{"compound": "HgBr", "space_group": "I4/mmm", "system": "+1.12% shear strain between [110] and [001]", "method": "r2SCAN+D3(BJ)", "hole effective mass m_h* harmonically averaged over directions [m0]": 0.787, "energy relative to the unstrained structure [meV/atom]": 0.097, "τ [GPa]": 0.092}
{"compound": "SnSi5C6", "space_group": "Cm", "method": "GFN1-xTB (tight binding)", "bulk modulus K [GPa]": 195}